Task: estimate the DFT (LDA) result for NbGa (Cmcm) (remark: doubtful: it includes the strain energy of another functional's geometry).
Answer: E<sub>form</sub> -0.36 eV per atom

Q: What does MGGAC give for Ga2Al2N3P (Pmm2)?
A: The calculated minimum direct band gap is 0.484 eV.